Simulation summary

## tetragonal BaAl2PtAu (No. 107)
MACE-MPA-0 (machine-learned potential) results
elastic constant C44: 33.36 GPa
Poisson's ratio (Hill average): 0.294
longitudinal speed of sound in a polycrystal: 3.061 km/s
transverse speed of sound in a polycrystal: 1.655 km/s
elastic Debye temperature: 192.8 K

## zircon-type ScVO4
r2SCAN meta-GGA results
elastic constant C44: 32.97 GPa
highest zone-centre vibration of the computed cell: 938.6 cm⁻¹
Poisson's ratio (Hill average): 0.356
longitudinal speed of sound in a polycrystal: 7.886 km/s
transverse speed of sound in a polycrystal: 3.725 km/s
elastic Debye temperature: 548.0 K

## tetragonal Cd2SbI (No. 122)
PET-MAD-S 1.6 (machine-learned potential) results
elastic constant C44: 9.41 GPa
highest zone-centre vibration of the computed cell: 200.2 cm⁻¹
Poisson's ratio (Hill average): 0.368
longitudinal speed of sound in a polycrystal: 2.613 km/s
transverse speed of sound in a polycrystal: 1.193 km/s
elastic Debye temperature: 119.1 K

## La3As2S (P-3m1)
MACE-MPA-0 (machine-learned potential) results
elastic constant C44: 53.45 GPa
Poisson's ratio (Hill average): 0.252
longitudinal speed of sound in a polycrystal: 4.569 km/s
transverse speed of sound in a polycrystal: 2.630 km/s
elastic Debye temperature: 285.8 K

## Al3NP2 (P3m1)
PET-OMat-S+D3(BJ) (machine-learned potential) results
elastic constant C44: 41.23 GPa
Poisson's ratio (Hill average): 0.298
Vickers hardness (empirical estimate): 7.104 GPa
longitudinal speed of sound in a polycrystal: 7.931 km/s
transverse speed of sound in a polycrystal: 4.251 km/s
elastic Debye temperature: 553.2 K

## rhombohedral CdMg3O4 (No. 166)
PET-OMat-S (machine-learned potential) results
elastic constant C44: 78.71 GPa
Poisson's ratio (Hill average): 0.243
longitudinal speed of sound in a polycrystal: 7.265 km/s
transverse speed of sound in a polycrystal: 4.233 km/s
elastic Debye temperature: 635.6 K

## hexagonal Ti3Fe2Ga3 (No. 189)
MACE-MPA-0 (machine-learned potential) results
elastic constant C44: 72.04 GPa
Poisson's ratio (Hill average): 0.270
longitudinal speed of sound in a polycrystal: 5.402 km/s
transverse speed of sound in a polycrystal: 3.033 km/s
elastic Debye temperature: 415.2 K

## trigonal BaLaPd2As2 (No. 164)
PET-OMat-S (machine-learned potential) results
elastic constant C44: 23.45 GPa
Poisson's ratio (Hill average): 0.340
longitudinal speed of sound in a polycrystal: 3.805 km/s
transverse speed of sound in a polycrystal: 1.872 km/s
elastic Debye temperature: 214.6 K

## tetragonal Hf3TaRh2 (No. 123)
PET-MAD-S 1.6 (machine-learned potential) results
elastic constant C44: 63.30 GPa
Poisson's ratio (Hill average): 0.370

## tetragonal MoRu2Cu (No. 139)
MACE-MPA-0 (machine-learned potential) results
elastic constant C44: 129.3 GPa
Poisson's ratio (Hill average): 0.368
longitudinal speed of sound in a polycrystal: 5.704 km/s
transverse speed of sound in a polycrystal: 2.606 km/s
elastic Debye temperature: 364.6 K

## tetragonal PdCuIn4 (No. 97)
GGA-PBEsol results
elastic constant C44: 17.17 GPa
Drude plasma energy (mean over directions): 7.425 eV
Drude plasma energy (in the basal plane): 7.580 eV
Drude plasma energy (along c): 7.104 eV
resistivity times mean free path, ρλ (mean over directions): 9.608 10⁻¹⁶ Ω m²
resistivity times mean free path, ρλ (in the basal plane): 9.463 10⁻¹⁶ Ω m²

## tetragonal SrCa2Zn (No. 99)
PET-OMAD-S (machine-learned potential) results
elastic constant C44: 15.44 GPa
Poisson's ratio (Hill average): 0.228
longitudinal speed of sound in a polycrystal: 3.731 km/s
transverse speed of sound in a polycrystal: 2.215 km/s
elastic Debye temperature: 224.8 K

## hexagonal HgZnSe2 (No. 186)
PET-OMAD-S (machine-learned potential) results
elastic constant C44: 18.31 GPa
Poisson's ratio (Hill average): 0.340
longitudinal speed of sound in a polycrystal: 3.434 km/s
transverse speed of sound in a polycrystal: 1.693 km/s
elastic Debye temperature: 192.4 K

## tetragonal Ca3ZnN2O (No. 123)
MACE-MPA-0+D3(BJ) (machine-learned potential) results
elastic constant C44: 25.69 GPa
Poisson's ratio (Hill average): 0.281
longitudinal speed of sound in a polycrystal: 6.288 km/s
transverse speed of sound in a polycrystal: 3.472 km/s
elastic Debye temperature: 466.1 K

## trigonal Hf3C2O (No. 164)
SevenNet-0 (machine-learned potential) results
elastic constant C44: 99.28 GPa
Poisson's ratio (Hill average): 0.304
longitudinal speed of sound in a polycrystal: 5.341 km/s
transverse speed of sound in a polycrystal: 2.832 km/s
elastic Debye temperature: 408.6 K

## tetragonal WPd2In (No. 123)
PET-MAD-S 1.6 (machine-learned potential) results
elastic constant C44: 79.67 GPa
Poisson's ratio (Hill average): 0.328
longitudinal speed of sound in a polycrystal: 4.389 km/s
transverse speed of sound in a polycrystal: 2.221 km/s
elastic Debye temperature: 293.3 K